Calculated properties

Within Boltzmann equation in r2SCAN+U, PbCuGe2O6 (P21/c) (temperature: 300) is found to have a mode-averaged phonon linewidth normalized by frequency at 300 K in r2SCAN with a Hubbard U correction of 3.3 % and a κC/(κP + κC) at T = 300 K (r2SCAN+U phonon BTE) of 27.40 %.